- Np3ZrP4 (Cmmm, No. 65), Np-237 Mossbauer data: r²SCAN average Mössbauer isomer shift (IS) referenced to NpAl2 11 mm/s
- Cs4TlNp3O12 (I4/mmm, No. 139), Np-237 Mossbauer data: r²SCAN average Mössbauer isomer shift (IS) referenced to NpAl2 -60 mm/s
- Ba2Np2O7 (Imma), 237Np Mössbauer spectrum: r²SCAN average Mössbauer isomer shift (IS) referenced to NpAl2 -36 mm/s
- K2HgNp3O12 (C2/m, No. 12), Np-237 Mossbauer data: r²SCAN average Mössbauer isomer shift (IS) referenced to NpAl2 -73 mm/s
- Np3Se5 (Pnma, No. 62), Np-237 Mossbauer data: r²SCAN average Mössbauer isomer shift (IS) referenced to NpAl2 20 mm/s
- Cs2AcNp2O7 (P21, No. 4), Np-237 Mossbauer data: r²SCAN average Mössbauer isomer shift (IS) referenced to NpAl2 -21 mm/s
- Np2ONS (P3m1, No. 156), Np-237 Mossbauer data: r²SCAN average Mössbauer isomer shift (IS) referenced to NpAl2 6 mm/s
- CsSrNp2O7 (C2/m, No. 12), Np-237 Mossbauer data: r²SCAN average Mössbauer isomer shift (IS) referenced to NpAl2 -44 mm/s